Calculated properties

According to DFT (r2SCAN), RbThF5 (Cmcm) has a mass density of 5.84 g/cc and a cohesive energy E<sub>c</sub> of 5.61 eV per atom.
At the DFT (r2SCAN) level, cubic sulfate of potash (K<sub>2</sub>SO<sub>4</sub>) (Fd-3m, no. 227) shows a mass density of 2.78 g/cc, a signed distance to the hull of all other phases (positive above) of 169 meV/atom and a cohesive energy E<sub>c</sub> of 4.17 eV per atom. In the lab, K2SO4 (orthorhombic, Pnma) shows a density of 2662 kg/m³ (298 K).